At the optPBE-vdW level, a 2D slab of MoReS₄ [Pm] (N = 2 layers) shows a computed Eg (direct) of 0.548 eV.
At the optB88-vdW level, the (001) surface of LaSbO₄ [C2/c] (6.1 Å thin film) shows a computed Eg (direct) of 2.130 eV.
According to HSE06, KCuH₂ [C2/m] has a computed Eg (direct) of 2.638 eV.
According to HSE06, the (001) surface of TlPO₃ [P2₁/c] (6.0 Å thin film) has a computed Eg (direct) of 5.286 eV.
According to HSE06, the (100) surface of Cs2PdI2Cl4 [I4/mmm] (12.1 Å film) has a computed Eg (direct) of 1.972 eV.
At the TM level, the (110) surface of CdSn₄Se₅ [I4/m] (13.2 Å thin film) shows a computed Eg (direct) of 0.774 eV.
According to HLE17, the (010) surface of BeZnS₂ [Pmn2₁] (21.7 Å thin film) has a computed Eg (direct) of 4.173 eV.
At the PBEsol level, the (110) surface of YLuS3 [Cmcm] (10.7 Å film) shows a computed Eg (direct) of 1.164 eV.
At the TASK level, the (010) surface of CsK2Br3 [Immm] (6.9 Å film) (remark: doubtful) shows a computed Eg (direct) of 6.150 eV.
According to HSE06, K₃LaBr₆ [R3̄] has a computed Eg (direct) of 5.859 eV.
At the HSE12 level, Rb2CaSn2Se4 [C2/m] shows a computed Eg (direct) of 1.439 eV.
At the optB88-vdW level, the (010) surface of Al₂B₂N₃As [Cm] (4.0 Å thin film) (remark: doubtful: a label or description may not fit the structure that was computed) shows a computed Eg (direct) of 0.805 eV.
According to HSE06, BeP₂ [P2₁/c] has a computed Eg (direct) of 1.767 eV.
At the r²SCAN+SOC level, the (112̄0) surface of WMo₂AlN₄ [P3m1] (5.9 Å thin film) shows a computed Eg (direct) of 0.198 eV.
At the HSE06 level, the (11-20) surface of NaCuBrI [P3m1] (10.8 Å film) shows a computed Eg (direct) of 3.269 eV.
At the HSEsol level, a (010) film of GaAl2N3 (about 14 Å thick ({110} on the underlying cubic axes), with In for the outermost Al) shows a computed Eg (direct) of 2.536 eV.
At the r²SCAN level, the (110) surface of CsRbTe₃ [Cmc2₁] (20.5 Å thin film) shows a computed Eg (direct) of 0.972 eV.
At the HSEsol level, orthorhombic perovskite CaTiO₃ shows a computed Eg (direct) of 3.765 eV. When it is measured, the smallest direct gap is 3.5 eV (orthorhombic perovskite, Gamma-Gamma, approximate).
According to HSE06, the (010) surface of ordered Ga₀.₈Al₀.₂As₀.₂Sb₀.₈ [Cm] (4.3 Å thin film) has a computed Eg (direct) of 1.984 eV.
According to HSE06, the (112̄0) surface of BaRh₂Sb [R3̄m] (9.0 Å thin film) (remark: doubtful) has a computed Eg (direct) of 0.543 eV.
According to vdW-DF3-opt1, the (001) surface of Sc₂TiO₅ [Cmcm] (5.0 Å thin film) has a computed Eg (direct) of 3.229 eV.
According to rev-vdW-DF2, a 2D slab of ordered GaSe₀.₅S₀.₅ [R3m] (N = 2 layers) has a computed Eg (direct) of 1.631 eV.
At the vdW-DF3-opt1 level, a (100) slab of BaZrN₂ (thickness ~10 Å, Ca replacing the outermost Ba atoms) shows a computed Eg (direct) of 1.262 eV.
At the PBEsol level, the (11-20) surface of GaAlAsSb [R3m] (6.3 Å film) (remark: doubtful: the gap is so narrow that the bands may be crossed or inverted) shows a computed Eg (direct) of 0.189 eV.
According to vdW-DF, the (010) surface of LaInPo₂ [Amm2] (8.9 Å thin film) has a computed Eg (direct) of 0.896 eV.
At the HSE06 level, CdAlSbSe [R3m] shows a computed Eg (direct) of 1.230 eV and a directionally averaged hole effective mass (harmonic mean) of 0.215 m₀.
According to HSE06, the (101̄1) surface of CaSnO₃ [R3̄] (9.1 Å thin film) has a computed Eg (direct) of 3.819 eV.
At the HSE06 level, the (001) surface of CsRb4I5 [Immm] (13.0 Å film) shows a computed Eg (direct) of 4.314 eV.
At the HSE06 level, the (100) surface of ordered Ga₀.₈Al₀.₂Sb [I4̄] (14.5 Å thin film) shows a computed Eg (direct) of 1.130 eV. In the lab, Ga0.8Al0.2Sb (alloy, F-43m) shows a band gap of 0.94 eV (300 K, cast ingot, p-type 8.6e17 to 2.8e18 cm-3, optical).
At the r²SCAN level, K2PtSb2 [Cmcm] shows a computed Eg (direct) of 0.614 eV.
At the HSE06 level, KYO2 [P63/mmc] shows a computed Eg (direct) of 5.714 eV.
According to LDA, SrTiF6 [R-3m] has a computed Eg (direct) of 4.555 eV.